Calculated properties

[LDA] Al2SbAs (P-4m2) (remark: doubtful: it includes the strain energy of another functional's geometry): mixing enthalpy with respect to F-43m AlSb and F-43m AlAs = 33.80 meV atom⁻¹